DFT results

According to MACE-MPA-0 (machine-learned potential), the Br_Se defect (site 1 of 2) in trigonal Ta2WSe2Te4 (space group P3m1, trigonal) (1 in 8) (remark: doubtful: it includes the strain energy of another functional's geometry) has a substitution energy of 0.79 eV.
At the SCAN+rVV10 level, the (100) surface of tetragonal CoNiCu (space group P4/nmm, tetragonal) (4.9 Å film) shows a net magnetic moment μ of 0.87 μB per atom.
According to GGA-PBEsol, the (010) surface of orthorhombic Au3Sb2 (space group Ibam, orthorhombic) (11.3 Å film) has a density of states within about 0.2 eV of the Fermi energy of 0.430 states/eV per atom.
According to PBEsol+DMFT, tetragonal CrIr2Rh (space group I4/mmm, tetragonal) has a long-time d-shell moment in the paramagnet (maximum over sites) of 1.124 μ_B and a maximum instantaneous local moment of a d shell of 2.328 μ_B.
At the N12 level, monoclinic Sr2PtZn (space group P2_1/m, monoclinic) (remark: doubtful: it includes the strain energy of another functional's geometry) shows a formation enthalpy of -0.41 eV per atom.
At the HSE06 level, the (101) surface of tetragonal BaCaPt (space group P4/nmm, tetragonal) (12.2 Å film) (remark: doubtful: it includes the strain energy of another functional's geometry) shows an E_surf of 0.56 J m⁻².
At the HISS+SOC level, the (010) surface of Pb4SnS4Se (space group Imm2) (8.9 Å film) (remark: doubtful: it includes the strain energy of another functional's geometry) shows an E_surf of 0.19 J m⁻².
According to vdW-DF3-opt1, fluorite-type PtSn2 (space group Fm-3m, cubic) has a density of states within about 0.4 eV of the Fermi energy of 0.387 states/eV per atom.
According to HSE06, a neutral Ru-on-Nb antisite in NbRuGe (space group P-6m2) (36-atom cell) has a density of states within about 0.4 eV of the Fermi energy of 0.378 states/eV per atom.
At the HSE06 level, the Tl_Al defect (site 2 of 2) in tetragonal Sc12InAl3 (space group P4/mmm, tetragonal) (1 in 6) shows a density of states within about 0.4 eV of the Fermi energy of 1.118 states/eV per atom.
At the r²SCAN level, the Mn_Al defect in orthorhombic Pd2Al (space group Pnma, orthorhombic) (1 in 8) shows a density of states within about 0.4 eV of the Fermi energy of 0.346 states/eV per atom, a spin polarization near the Fermi level of 0.28 %, a total magnetic moment per cell of 4.491 μ_B and a largest single-site spin moment (m_max) of 4.011 μ_B.
According to HSE06, the Al_In defect (site 2 of 2) in orthorhombic In3GaAs2Sb2 (space group Amm2, orthorhombic) (1 in 12) has a theoretical energy of the lowest unoccupied state relative to the highest occupied state of 0.048 eV.
According to LDA, tetragonal Ti5Ru4Zn (space group P4/mmm, tetragonal) has a density of states within about 0.2 eV of the Fermi energy of 0.288 states/eV per atom.
At the HSE06+D3(BJ) level, a sheet of monoclinic BiIn3Te6 (space group P2_1/m, monoclinic) (2 layers) shows a theoretical E_gap of 0.36 eV.
According to HSEsol, the (11-20) surface of rhombohedral LiSn3BiTe5 (space group R3m, rhombohedral) (6.6 Å film) has a VBM depth below vacuum of 4.99 eV.
At the optB88-vdW level, Zr2TiRh3 (space group Immm) shows a density of states within about 0.4 eV of the Fermi energy of 0.575 states/eV per atom.
At the HISS level, a (110) film of CaLaCuGa (about 10 Å thick, with Ba for the outermost Ca) shows a theoretical E_gap of 0.00 eV.
At the LDA level, the (110) surface of tetragonal Hf5RuRh4 (space group P4/mmm, tetragonal) (9.3 Å film) shows a density of states within about 0.2 eV of the Fermi energy of 0.593 states/eV per atom.
At the r2SCAN+rVV10+SOC level, the (100) surface of tetragonal LaGaAl3 (space group I4mm, tetragonal) (4.3 Å film) shows a workfunction of 4.20 eV.
According to r2SCAN+D3(BJ), a sheet of trigonal SnPt2Se6 (space group P-31m, trigonal) (1 layer) has a formation enthalpy of -0.38 eV per atom.
According to r²SCAN, a neutral Al vacancy (11-fold site) in CrCoAl5 (space group P4/mmm) (28-atom cell) has a density of states within about 0.4 eV of the Fermi energy of 0.424 states/eV per atom, a spin polarization near the Fermi level of 6.55 %, a total magnetic moment per cell of 12.9 μ_B and a largest single-site spin moment (m_max) of 3.003 μ_B.
According to GGA-PBEsol, the Ag_Au defect (3-fold site) in orthorhombic Y3Au4Si4 (space group Immm, orthorhombic) (25% Ag) has a density of states within about 0.4 eV of the Fermi energy of 0.394 states/eV per atom.
According to TM, the neutral N_C defect (next to 6 Hf) in tetragonal Hf3TiC2N2 (space group P4/mmm, tetragonal) (32-atom cell) has a density of states within about 0.4 eV of the Fermi energy of 0.302 states/eV per atom.
At the r²SCAN level, a neutral Al-on-As antisite (site 1 of 8) in InAl3B4As8 (space group Cm) (48-atom cell) shows a mean outward NN displacement Δr around the defect of 0.002 Å and a largest displacement of a host atom of 0.660 Å.
At the PET-OMat-S (machine-learned potential) level, Si substituting for Ga (site 2 of 3) in Sr2Ga3Al (space group P-6m2) (1 in 12) shows a substitution energy of -0.13 eV.
According to GGA-PBEsol, the Hg_Zn defect (site 3 of 3) in hexagonal Zn7Al (space group P-6m2, hexagonal) (1 in 21) (remark: doubtful: it relaxed to a cell whose proportions differ from the given one's by over 8%) has a density of states within about 0.4 eV of the Fermi energy of 0.228 states/eV per atom.
According to HSE06, the (100) surface of V7Si (space group I4/mmm) (4.2 Å film) has a workfunction of 4.39 eV.
At the HSE06 level, RuAgCu2 (space group P3m1) (remark: doubtful: it includes the strain energy of another functional's geometry) shows a formation enthalpy of 0.28 eV per atom.
At the rVV10 level, a sheet of monoclinic VPtS2Se2 (space group C2/m, monoclinic) (2 layers) shows a net magnetic moment μ of 0.18 μB per atom.
According to HSE06, monoclinic Li2ZnGeS4 (space group C2, monoclinic) has a theoretical E_gap of 3.89 eV. Experimentally, Li2ZnGeS4 (β, monoclinic, Pc) has a band gap of 3.49 eV.
At the r2SCAN+D3(BJ) level, TeP2O6F2 (space group P-3) shows a V/N of 14.0 A^3/atom.
At the HSE06+D3 level, a sheet of triclinic PdSe6I2 (space group P-1, triclinic) (4 layers) shows a theoretical E_gap of 1.75 eV.